Compound  Case  Functional  Net moment [μB per atom]
NiPt$_5$  thin film exposing the (010) face, thickness ≈ 12 Å  optB86b-vdW  0.23